Ir on Al's site in alpha-Al2O3 [R-3c] (charge -3, spin 1/2, about C1 symmetry, nucleus: Al with 6 O at 1.89 to 2.08 Å, 2.56 Å from the atom with the most spin) was studied in PBEsol on HSE06 geometries (remark: this charge is never the stable one), where its quadrupole coupling eQVzz/h of ²⁷Al equals 3.81 MHz and its net spin on the atom (in its Voronoi cell) equals 0.033 electrons.

The calcium-magnesium pair (Ca_{Al}–Mg_{Al}) in aluminum nitride (AlN) (charge -1, spin 1/2, about Cs symmetry, nucleus: Al with 4 N at 1.88 to 1.90 Å, 3.22 Å from the atom with the most spin) was studied in DD-PBE0 on HSE06 geometries, where its quadrupole coupling eQVzz/h of ²⁷Al equals 2.27 MHz and its net spin on the atom (in its Voronoi cell) equals -0.001 electrons.